With HSE06@PBE, we obtain for N substituting for O (next to 1 Ge and 2 Si) in GeSiO4 in Cmmm (under +2% of biaxial strain in the (001) plane ({001} on the underlying tetragonal axes), 12.5% N) a calculated occupied-unoccupied gap of 2.467 eV, a net spin magnetization integrated over the cell of 1 μB and a maximum local spin moment of 0.308 μB.

Calculations on Mg substituting for Sn (Mg_Sn) in SnSi3Ge4 in P-43m (1 of 4 replaced) with PBE (remark: doubtful: the moment doesn't fit the electron count, so bands are partly filled on this k-mesh) yield a calculated occupied-unoccupied gap of 0.000 eV.

Calculations on Sn3HfS8 in P1 with LDA yield a calculated occupied-unoccupied gap of 0.062 eV.

Calculations on vacancy-ordered double perovskite SnRb2Br6 with HSE06 yield a calculated occupied-unoccupied gap of 2.376 eV.

Calculations on Pb substituting for Au in Sc2Au2SnGe in P-4m2 (25% Pb) with AM05 yield a calculated occupied-unoccupied gap of 0.000 eV.

Calculations on Pb substituting for Cu (Pb_Cu) in CuMgP in Pnma (1 of 8 replaced) with revPBE+D3 yield a calculated occupied-unoccupied gap of 0.000 eV.

With rVV10, we obtain for a neutral vacancy on the Sn sublattice (V_Sn) in α-SnSe (32 atoms per supercell) a calculated occupied-unoccupied gap of 0.000 eV.

Calculations on a neutral Sb vacancy (next to 1 Al, 2 Ga and 1 In) in In2GaAlSb4 in P1 (32-atom cell) with r2SCAN+D3(BJ)-ATM yield a calculated occupied-unoccupied gap of 0.000 eV.

Calculations on a neutral vacancy on the Zn sublattice (V_Zn) (site 4 of 5) in Zn5MgS4Te2 in P3m1 (36 atoms per supercell) with PBEsol (remark: doubtful: the moment doesn't fit the electron count, so bands are partly filled on this k-mesh) yield a calculated occupied-unoccupied gap of 0.000 eV.

With PBEsol, we obtain for SnSi7 in Cm a calculated occupied-unoccupied gap of 0.049 eV.

With PBEsol, we obtain for Ti substituting for In (Ti_In) (3-fold site) in In2CS in P3m1 (with 5.56% titanium and +1% equibiaxial strain parallel to (0001) in the ordered crystal's frame) a calculated occupied-unoccupied gap of 0.000 eV.

With PBE+D3(BJ), we obtain for Co substituting for In (Co_In) (next to 1 Ga and 3 Se) in Ga2In2SSe3 in P3m1 (1 of 8 replaced) a calculated occupied-unoccupied gap of 0.000 eV.